First-principles data

ScNbN2O (Cmmm) / DFT (PBE) / formation enthalpy -1.8 eV atom⁻¹
Zn4SSeTe2 (P3m1), (11-20) surface, 4.1 Å film / DFT (PBEsol) / ionization potential (IP) 5.8 eV